Computed values

## the reaction Al(hfac)Cl* → AlCl* + hfac* on Al/Cu-terminated η2-CuAl(001) (axes b < c < a), hfac: hexafluoroacetylacetonate
rev-vdW-DF2 results
remark: this method puts whole depositions too far uphill
ΔEr (each adsorbed species calculated separately): 1.02 eV

## elementary step SiBr2Cl2* → SiBrCl2* + Br* on the Si-terminated (210) surface of HfSi (cell with b < c < a)
rev-vdW-DF2 results
remark: not checked against measurements
ΔEr (each adsorbed species calculated separately): -2.31 eV

## Al(CH3)3* + NiCl2* -> Al(CH3)3Cl* + NiCl* on Al-terminated NiAl (100)
RPBE//rev-vdW-DF2 results
remark: this method puts whole depositions too far uphill; a bond is so stretched that an adsorbate may be little more than its pieces
ΔEr (each adsorbed species calculated separately): 0.13 eV

## reaction Mo(C6H6)2* → Mo(cyclo[CCHCHCHCHCH])(C6H6)* + H* on Si-terminated Mo5Si3(110)
RPBE//rev-vdW-DF2 results
remark: this method puts whole depositions too far uphill
ΔEr (each adsorbed species calculated separately): -1.09 eV

## surface reaction CHC(C)CC_ads → CCCC_ads + CH_ads at the Al/Ru-terminated (110) surface of RuAl
RPBE//rev-vdW-DF2 results
remark: not checked against measurements
ΔEr (each adsorbed species calculated separately): -0.81 eV

## decomposition of surface-bound Rh(CH2CHCH2)2 to surface-bound Rh(CH2CHCH2)(CH2CHCH) and hydrogen adatom on Rh(100)
r2SCAN+rVV10//rev-vdW-DF2 results
remark: this method puts whole depositions too far uphill
ΔEr (each adsorbed species calculated separately): -0.20 eV

## H abstraction from NH3* forming NH2* and H* on Ir(211) functionalized with 1.6 acac per nm², 1.82 nm² cell, acac: acetylacetonate
r2SCAN+rVV10//rev-vdW-DF2 results
remark: not checked against measurements; the layer rearranges into a lower form than its reference; the layer has a lower arrangement that the search missed; the search may have missed a lower arrangement of the layer
ΔEr (each adsorbed species calculated separately): -0.53 eV

## the reaction Hacac* → acac* + H* on Co/Si-terminated CoSi2(110), Hacac: acetylacetone (enol), acac: acetylacetonate
RPBE//rev-vdW-DF2 results
remark: not checked against measurements
ΔEr (each adsorbed species calculated separately): -0.58 eV

## Ni(CH2CHCH2)2* → Ni(CH2CHCH2)(CH2CHCH)* + H* on the Al-terminated Ni2Al3(10-11) surface
optB88-vdW//rev-vdW-DF2 results
remark: this method puts whole depositions too far uphill
ΔEr (each adsorbed species calculated separately): -0.68 eV

## the reaction SiH4* → SiH3* + H* on Si-terminated tetragonal MoSi2(112) precovered with 6.5 I per nm², 1.24 nm² cell
r2SCAN+rVV10//rev-vdW-DF2 results
remark: not checked against measurements; the surface itself rearranges; the layer rearranges into a lower form than its reference; the layer has a lower arrangement that the search missed
ΔEr (each adsorbed species calculated separately): 0.12 eV

## HCOOH* dissociation into HCO* and OH* on Ru(0001) with 4.9 preadsorbed C2H5 per nm², in-plane cell area 1.02 nm²
rev-vdW-DF2 results
remark: not checked against measurements; the layer has a lower arrangement that the search missed; the search may have missed a lower arrangement of the layer
ΔEr (each adsorbed species calculated separately): -0.31 eV

## reaction Ti(HN(CH3)2)(N(CH3)2)(NH2)(Cp)* → Ti(N(CH3)2)(NH2)(Cp)* + HN(CH3)2* on N/Ti-terminated TiN(100)
r2SCAN+rVV10//rev-vdW-DF2 results
remark: this method puts whole depositions too far uphill
ΔEr (each adsorbed species calculated separately): -1.51 eV

## reaction CO* → C* + O* on Ru/Si-terminated CsCl-type RuSi(110) precovered with 6.2 CO per nm², in-plane cell area 0.97 nm²
optB88-vdW//rev-vdW-DF2 results
remark: not checked against measurements
ΔEr (each adsorbed species calculated separately): 0.45 eV

## the reaction SiH3Cl* → SiH3* + Cl* on Si-terminated Mo3Si(110) precovered with 7.4 Br per nm², 1.35 nm² cell
r2SCAN+rVV10//rev-vdW-DF2 results
remark: not checked against measurements; the layer rearranges into a higher form than its reference, and a lower one may exist; an adsorbed state may be short-lived
ΔEr (each adsorbed species calculated separately): 1.09 eV

## low-density SiO2 glass, reaction Si-O + HCl → Si-Cl + H-O of one molecule with one Si-O bond, one representative site, d(Si–O) = 1.63 Å, ∠Si–O–Si = 127°, attacked Si bound to 4 O, leaving O to 2 Si
rev-vdW-DF2 on r2SCAN+rVV10 geometries results
remark: the same calculation in r2SCAN+rVV10 missed its lab check on reaction energies; the glass is a bond-switching model
reaction energy relative to the gas-phase molecule and the pristine glass (negative = exothermic): 1.27 eV

## dimerized Si0.5Ge0.5(100)-(2×1) with all dimer atoms singly capped by hydrogen, etch step (*Ge)(*GeH)(*Si)SiH → the surface without it + SiH2(g) (SiH2 leaving, with its neighbour's H), at the Si that starts bonded to H at 1.49, Si at 2.36, Ge at 2.40 and Ge at 2.45 Å, whose 2.40 Å bond breaks, whose 2.36 Å bond breaks, whose 2.45 Å bond breaks, 1.22 nm² cell
rev-vdW-DF2//r2SCAN+rVV10 results
remark: r2SCAN+rVV10 missed its lab check on desorption; for the first to leave a perfect terrace; one random arrangement of the alloy; other bonds change too
ΔEr (final state: separated products): 4.93 eV

## Si22C22O33H66 model of organosilicate glass (SiCOH) with a methyl-to-silicon ratio of 1, reaction Si-CH3 + CH3OH → Si-OCH3 + CH4 of one molecule with one Si-CH3 bond, one site picked for a low-lying TS, d(Si–C) = 1.84 Å, attacked Si bound to 3 O + 1 C, leaving C to 3 H + 1 Si, ∠Si–C–X = 111°, 111°, 112°
rev-vdW-DF2 on r2SCAN+rVV10 geometries results
remark: the same calculation in r2SCAN+rVV10 missed its lab check on reaction energies; the glass is a bond-switching model
E_products − E_reactants (free molecule and empty glass as reactants, byproduct removed to the gas phase): -1.12 eV

## amorphous GeSe2, reaction Ge-Se + H2S → Ge-SH + H-Se of one molecule with one Ge-Se bond, at one 2.4 Å bond picked for a low transition state, with the attacked Ge bonded to 4 Se, and the leaving Se to 2 Ge at an angle of 81° to the bond
r2SCAN on r2SCAN+rVV10 geometries results
remark: the same calculation in r2SCAN+rVV10 missed its lab check on reaction energies; a learned potential made the glass
reaction energy relative to the gas-phase molecule and the pristine glass (negative = exothermic): 0.38 eV

## Re(0001) with 3.8 F/nm² on the terrace, etch step *ReF4 + *F → ReF5(g) (the Re is an adatom, and takes F from the terrace), surface area of 1.05 nm² per cell
RPBE//r2SCAN+rVV10 results
remark: not checked against measurements; the open-shell product is less sure
net reaction energy after product desorption: 2.32 eV
desorption energy of the gaseous reaction product: 1.10 eV
desorption energy of the gaseous product from its lowest adsorbed form found: 1.77 eV

## elementary step SiH2Cl2* → SiH2Cl* + Cl* on NiSi(111) (Ni/Si termination, CH2CHCH2 precoverage 1.7 nm⁻²), in-plane cell area 1.16 nm²
rev-vdW-DF2 results
remark: not checked against measurements
ΔEr (each adsorbed species calculated separately): -1.41 eV

## OH- and H-passivated Si(100)-2×1 with one of each per dimer, lined up on opposite sides of the dimer row, reaction O-H* + O-SiH2(NEt2)* → (O)2SiH2* + HNEt2 (later ligand exchange; following O-H* + SiH2(NEt2)2 → O-SiH2(NEt2)* + HNEt2; the grafted Si is bonded to one O of the surface), in-plane supercell area of 1.18 nm²
HSE06-D3(BJ)//r2SCAN+rVV10 results
remark: not checked against measurements; may be largely strain
ΔE_rxn (to separated products): 0.28 eV
energy of reaction to the adsorbed products, without desorption: -0.12 eV
ΔE for desorption of the volatile product: 0.40 eV

## fivefold site of ScF3(100), ligand transfer F* + Sn(acac)2 → acac* + SnF(acac), which hands acac to a top Sc atom (originally bonded to 5 F), surface area of 1.62 nm² per cell
RPBE//r2SCAN+rVV10 results
remark: not checked against measurements; the product has a lower form
reaction energy from the separated reactants to the separated products: 0.95 eV
desorption energy of the gaseous reaction product: 0.95 eV

## reaction Zr(CH3O)(MeCp)2(CH3)* + H* → Zr(CH3O)(MeCp)(CH3)* + MeCpH* on Al-terminated D023-ZrAl3(110), MeCpH: 1-methylcyclopentadiene
r2SCAN+rVV10//rev-vdW-DF2 results
remark: this method puts whole depositions too far uphill
ΔEr (each adsorbed species calculated separately): -0.37 eV

## otherwise clean Ge(001)-2×1 in which the first atom's dimer partner is one Ga atom, reaction H* + H* → H2(g) (recombinative desorption) at neighbouring atoms of two dimers in one row (Ge-H and Ge-H), A = 2.56 nm² per surface cell
rev-vdW-DF2//r2SCAN+rVV10 results
remark: not checked against measurements
reaction energy including product desorption: 0.77 eV
ΔE(ads. products), pre-desorption reaction energy: 0.83 eV

## reaction MoH2Cp2* + H* → MoHCp2* + H2* on Mo(110)
r2SCAN+rVV10//rev-vdW-DF2 results
remark: this method puts whole depositions too far uphill; an adsorbate's ring lies on the surface, and has nearly left its metal
ΔEr (each adsorbed species calculated separately): 0.91 eV

## elementary step *HCHO → *CH2 + *O on the Si/Ti-terminated (131) facet of TiSi2 (C54 structure, a < b < c)
rev-vdW-DF2 results
remark: not checked against measurements
ΔEr (each adsorbed species calculated separately): -1.55 eV

## dissociation of adsorbed SiH4 into SiH3* and H* on Si-terminated WSi2(112) (tetragonal phase) bearing 4.8 CH3 per nm², in-plane cell area 1.24 nm²
RPBE//rev-vdW-DF2 results
remark: not checked against measurements
ΔEr (each adsorbed species calculated separately): 0.33 eV

## reaction Hf(N(CH3)2)2Cp(NH)* → Hf(N(CH3)2)2(Cp)* + NH* on Hf/N-terminated HfN(100)
rev-vdW-DF2 results
remark: this method puts whole depositions too far uphill
ΔEr (each adsorbed species calculated separately): 1.46 eV

## reaction Al(Me-amd)(CH3)* → Al(Me-amd)* + CH3* on Al/Cu-terminated θ-CuAl2(101), Me-amd: N,N'-dimethylacetamidinate
rev-vdW-DF2 results
remark: this method puts whole depositions too far uphill
ΔEr (each adsorbed species calculated separately): 0.19 eV

## anatase TiO2(001) with a terminal hydroxyl coverage of 4.7 OH/nm², reaction O-Ti(NMe2)3* + OH → O-Ti(NMe2)2(OH)* + NMe2 (ligand's substitution by a radical; following O-H* + Ti(NMe2)4 → O-Ti(NMe2)3* + HNMe2; the grafted Ti is bonded to one O of the surface), A = 1.28 nm² per surface cell
r2SCAN+rVV10 results
remark: not checked against measurements; the starting surface has a lower form
reaction energy from separated reactants to separated products: -1.65 eV

## hydroxylated α-Al2O3(0001), with 15.3 bridging OH per nm², reaction O-H* + (O)2SiCl2* → (O)3SiCl* + HCl (later ligand exchange; following O-H* + SiCl4 → O-SiCl3* + HCl and then O-H* + O-SiCl3* → (O)2SiCl2* + HCl; the grafted Si is bonded to two O of the surface), 1.37 nm² cell
RPBE//r2SCAN+rVV10 results
remark: not checked against measurements
ΔE_rxn (to separated products): -0.01 eV
energy of reaction to the adsorbed products, without desorption: -0.05 eV
ΔE for desorption of the volatile product: 0.04 eV

## reaction Zr(MeCp)2(CH3)* → Zr(MeCp)(CH3)* + (MeCp)* on Si-terminated ZrSi2(021) (axes c < a < b)
RPBE//rev-vdW-DF2 results
remark: this method puts whole depositions too far uphill
ΔEr (each adsorbed species calculated separately): -0.31 eV